crystal & symmetry & system & theory & remark & result \\
\hline
HfZrRe2Si2 & Amm2 & -2.25% uniaxial strain along [100], other dimensions held & DFT-PBE & - & mean distance to the nearest neighbour 2.575 Å; shortest distance from Zr to its first shell of neighbours 2.701 Å; longest distance from Zr to its first shell of neighbours 2.981 Å \\
Pt2Mo-type Ni2V & Immm, no. 71 & +4.5% strain along the [100] axis, no transverse cell relaxation & DFT-PBEsol & - & mean distance to the nearest neighbour 2.495 Å; shortest distance from V to its first shell of neighbours 2.495 Å; longest distance from V to its first shell of neighbours 2.610 Å \\
Li2H6SeSO10 & P1, no. 1 & - & DFT-PBEsol & - & mean distance to the nearest neighbour 1.326 Å; lattice constant c 7.614 Å; mean distance from the Li site to its 6 nearest neighbours 2.177 Å \\
TeI (tellurium monoiodide) & - & two-dimensional crystal, isotropic in-plane strain of +0.75% & DFT-PBEsol & - & mean distance to the nearest neighbour 2.890 Å; height between the outermost atoms 4.541 Å; shortest distance from I to its first shell of neighbours 2.774 Å; longest distance from I to its first shell of neighbours 3.583 Å \\
GeSi2 & Cm, no. 8 & +1.6% strain along the [010] axis, no transverse cell relaxation & DFT-PBE & - & mean distance to the nearest neighbour 2.388 Å; shortest distance from Ge to its first shell of neighbours 2.428 Å; longest distance from Ge to its first shell of neighbours 2.497 Å \\
FeVBr6 & - & two-dimensional crystal, isotropic in-plane strain of +1.6% & DFT-PBEsol & not the ground state & mean distance to the nearest neighbour 2.498 Å; height between the outermost atoms 2.856 Å; shortest distance from Br to its first shell of neighbours 2.492 Å; longest distance from Br to its first shell of neighbours 2.539 Å \\
TiSn3S8 & R-3m & +2.25% biaxial strain in the (0001) plane, other dimensions held & DFT-PBEsol & - & mean distance to the nearest neighbour 2.508 Å; shortest distance from Sn to its first shell of neighbours 2.584 Å; longest distance from Sn to its first shell of neighbours 2.593 Å \\
WCuBa2O6 & Fm-3m, no. 225 & strained +1.2% in shear between [110] and [001] & DFT-PBEsol & - & mean distance to the nearest neighbour 2.133 Å; shortest distance from W to its first shell of neighbours 1.933 Å; longest distance from W to its first shell of neighbours 1.933 Å \\
InScY6N8 & C2/m, no. 12 & +2.4% strain along the [001] axis, no transverse cell relaxation & DFT (LDA) & - & mean distance to the nearest neighbour 2.364 Å; shortest distance from N to its first shell of neighbours 2.300 Å; longest distance from N to its first shell of neighbours 2.471 Å \\
ordered Hf0.5Ti0.5O2 & P21/m, no. 11 & +3.6% strain along the [010] axis, no transverse cell relaxation & DFT-PBEsol & - & mean distance to the nearest neighbour 1.968 Å; shortest distance from Hf to its first shell of neighbours 2.041 Å; longest distance from Hf to its first shell of neighbours 2.313 Å \\
Zn2Y & Fd-3m, no. 227 & at the lattice parameters of HfZn2 & DFT-PBEsol & - & mean distance to the nearest neighbour 2.704 Å; mean distance from the Y site to its 16 nearest neighbours 3.032 Å \\
NiCuAl2 & P4mm & on the lattice of PtCuAl2 & DFT (r2SCAN) & - & mean distance to the nearest neighbour 2.550 Å; mean distance from the Ni site to its 12 nearest neighbours 2.627 Å \\